PBE force theorem, mean field run on Cu3MnO5 (C2221), transition: Curie finished: Curie point from molecular-field theory with force-theorem exchange constants = 255 K